At the DD-PBE0 on HSE06 geometries level, a silicon substitutional on aluminum complexed with a nitrogen-site vacancy (Si_Al–V_N) in aluminum nitride (charge state -1, total spin 1/2, point group approx. Cs) shows a total spin-up minus spin-down population of the Al atoms of 0.64 electrons, a total spin-up minus spin-down population of the N atoms of 0.28 electrons and a total spin-up minus spin-down population of the Si atoms of 0.08 electrons.

At the DD-PBE0 on HSE06 geometries level, a hafnium substitutional on aluminum complexed with a silicon substitutional on aluminum (Hf_Al–Si_Al) in theta-aluminium oxide (charge state -1, total spin 1/2, on two Al sites coordinated by 4 and 6 O atoms at average distances of 1.77 and 1.93 Å respectively, approximate point group Cs) shows a total spin-up minus spin-down population of the Al atoms of 0.36 electrons, a total spin-up minus spin-down population of the Hf atoms of 0.31 electrons, a total spin-up minus spin-down population of the O atoms of 0.33 electrons and a total spin-up minus spin-down population of the Si atoms of 0.01 electrons.